Calculated properties

HfTiTaPd (P4mm, tetragonal) by r2SCAN meta-GGA → shortest Ti–Pd distance 2.78 Å, shortest Ti–Ta distance 2.81 Å, shortest Hf–Pd distance 2.86 Å
LaIrSb (P-62m) by r2SCAN meta-GGA → average Bader volume of La 20.6 Å³, average Bader volume of Ir 24.9 Å³, average Bader volume of Sb 24.1 Å³
MnNiRuSn (F-43m, cubic) by r2SCAN meta-GGA → volume 14.5 Å3/atom
Rb2PuSi3O9 (P63/m) by HSE06 hybrid DFT → calculated direct band gap 3.52 eV
Ti3Rh4Au (R-3m, rhombohedral) by r2SCAN meta-GGA (remark: metallic, and in good metals electrons carry most of the heat) → Pugh's ductility index (B/G) 7.34, longitudinal sound velocity 4.84 km/s, speed of sound (transverse waves) 1.64 km/s, average sound velocity 1.87 km/s, Θ_D 227 K, κ_min 0.75 W m-1 K-1
BaSrIn4 (Imm2, orthorhombic) by r2SCAN meta-GGA → average interband dielectric loss factor ε″ over the 800–2500 nm band 27
NaTlBeI4 (P21/m) by r2SCAN+rVV10 → principal component of the electric field gradient at the sodium site 0.41 ×10²¹ V/m², electric field gradient asymmetry η at the sodium nucleus 0.53, Na quadrupolar coupling magnitude 1.02 MHz, highest zero-field quadrupole resonance frequency of the Na nuclei 0.534 MHz, principal component of the electric field gradient at the thallium site -5.11 ×10²¹ V/m², electric field gradient asymmetry η at the thallium nucleus 0.12
Li4Be3(AsO4)3Cl (P-43n) by r2SCAN+SOC → valence-band spin-splitting energy 0.00 meV, spin-orbit-induced spin splitting in the conduction band 0.00 meV
LaYB12 (P4/mmm, tetragonal) by r2SCAN meta-GGA → single-crystal elastic constant C11 489 GPa, single-crystal elastic constant C12 25.9 GPa, single-crystal elastic constant C13 25.4 GPa, single-crystal elastic constant C33 489 GPa, single-crystal elastic constant C44 64.0 GPa, single-crystal elastic constant C66 70.2 GPa
Zr2Ni2IrPtAl2 (P-4m2, tetragonal) by r2SCAN meta-GGA → calculated E_gap 0.00 eV
Sc3Pd2CuAl3 (P-62m) by r2SCAN meta-GGA → B_0 114 GPa
Ti3Ni3N (Fd-3m, cubic) by r2SCAN meta-GGA → B_0 216 GPa
Ba2AgAl (P21/m, monoclinic) by r2SCAN meta-GGA → avg. Bader charge (Ba) 1.07 e, avg. Bader charge (Ag) -1.54 e, avg. Bader charge (Al) -0.61 e
ZnVSiO5 (P-1, triclinic) by r2SCAN+U shifted to the HSE06 gap → direct-transition absorption onset at α = 1 × 10⁴ cm⁻¹ 2.92 eV, calculated E_onset − E_g 0.13 eV, direct-transition absorption onset at α = 10 × 10⁴ cm⁻¹ 3.18 eV, coefficient of direct absorption for 589 nm light 0.00 per μm, maximum theoretical PV efficiency for a 0.5-micrometer-thick absorber (direct absorption only) 5.1 %
Li2NpZr2S6 (C2/m, monoclinic) by r2SCAN meta-GGA → density of states at the Fermi energy including spin-orbit interaction 0.34 per eV per atom
Sr2BeGe2O7 (P-421m) by r2SCAN meta-GGA → conduction-band density-of-states effective mass 0.44 m_0, 300 K effective density of conduction-band states N_C 7.3e+18 cm⁻³, ΔE to next CB 1.85 eV, valence-band hole effective mass 5.5 m_0, hole DOS mass m_dh 13 m_0, effective density of states in the valence band at 300 K 1.2e+21 cm⁻³